Calculated properties

r²SCAN+U predicts that Ti2VO2(PO4)2 [P21/c] has a net magnetic moment of 0.0 μB/atom.
r²SCAN+U gives LiU2O6 [Pnn2] a net magnetic moment of 0.1 μB/atom.
r²SCAN+U gives CaMnSnO4 [Imma] a net magnetic moment of 0.0 μB/atom.
r²SCAN+U predicts that Mn3OF5 [P1] has a net magnetic moment of 1.0 μB/atom.